DFT results

At the DFT-PBEsol level, tetragonal ScLuIn₂O₆ in I4̄2m, No. 121 shows a formation energy of -2.15 eV/atom.
According to DFT-PBEsol, orthorhombic BiNbSe₄ in Cmmm, No. 65 has a formation energy of -0.32 eV/atom.
According to SevenNet-l3i5 (machine-learned potential), YNbO4 in Cmmm has a formation energy of -2.94 eV/atom.
According to DFT-PBE, orthorhombic Ti₃VCN₃ in Amm2, No. 38 has a formation energy of -1.39 eV/atom.
At the MACE-MPA-0 (machine-learned potential) level, BaAu5 in P6/mmm shows a formation energy of -0.44 eV/atom.
At the DFT-PBEsol level, trigonal MnHgSSe in P3m1, No. 156 shows a formation energy of -0.23 eV/atom.
At the SCAN level, cubic ordered InSb₀.₂₅As₀.₇₅ in P4̄3m, No. 215 shows a formation energy of -0.27 eV/atom.
At the rev-vdW-DF2 level, hexagonal Ga₂SbF in P6̄m2, No. 187 shows a formation energy of -0.65 eV/atom.
According to PET-MAD-S 1.6 (machine-learned potential), PbGe5 in P21 has a formation energy of 0.25 eV/atom.
At the SevenNet-l3i5 (machine-learned potential) level, ZrPt3Si4 in Pm shows a formation energy of -0.66 eV/atom.
At the DFT (LDA) level, monoclinic SnMoO₅ in P2₁/m, No. 11 (remark: doubtful: it includes the strain energy of another functional's geometry) shows a formation energy of -1.87 eV/atom.
At the PET-OMat-S (machine-learned potential) level, tetragonal Ru₈CuAl₇ in I4/mmm, No. 139 shows a formation energy of -0.49 eV/atom.
According to vdW-DF-cx, hexagonal NbWO₄ in P6̄m2, No. 187 (remark: doubtful: it includes the strain energy of another functional's geometry) has a formation energy of -2.28 eV/atom.
According to DFT-PBE, cubic PbTiO3 in Pm-3m (started as Pmmm) has a formation energy of -2.30 eV/atom. In the lab, PbTiO3 (macedonite, P4mm) shows a formation enthalpy of -1198.7 kJ/mol (298.15 K).
According to DFT-PBE, tetragonal LaCo₉Pt₂ in P4/mbm, No. 127 has a formation energy of -0.13 eV/atom.
At the DFT-PBE level, trigonal ordered CuS₀.₈₇₅Se₀.₁₂₅ in P3m1, No. 156 (remark: doubtful: it includes the strain energy of another functional's geometry) shows a formation energy of -0.14 eV/atom.
According to PET-OMAD-S (machine-learned potential), In4B2P3Sb2As in Cm has a formation energy of 0.07 eV/atom.
At the PW91 level, rock salt lead monoselenide (started as R3m) (remark: doubtful: it includes the strain energy of another functional's geometry) shows a formation energy of -0.58 eV/atom. In the lab, it shows a formation enthalpy of -100 kJ/mol (clausthalite, 298.15 K).
According to r2SCAN+D3(BJ), tetragonal Cs₂CaH₂Cl₂ in P4/mmm, No. 123 has a formation energy of -1.50 eV/atom.
At the DFT-PBE level, tetragonal BaTi₂HfO₆ in P4/mmm, No. 123 shows a formation energy of -2.70 eV/atom.
At the PET-OMat-S (machine-learned potential) level, PtNi2 in I4/mmm shows a formation energy of -0.04 eV/atom.
According to r2SCAN+D3(BJ), tetragonal ordered AlP₀.₅As₀.₅ in P4̄m2, No. 115 has a formation energy of -0.66 eV/atom.
At the rSCAN level, cubic Fe₅CdO₈ in F4̄3m, No. 216 (remark: doubtful: it includes the strain energy of another functional's geometry) shows a formation energy of -1.52 eV/atom.
According to PET-OMat-S (machine-learned potential), trigonal ScGe₂SbSe₅ in P3m1, No. 156 (remark: doubtful: it includes the strain energy of another functional's geometry) has a formation energy of -0.62 eV/atom.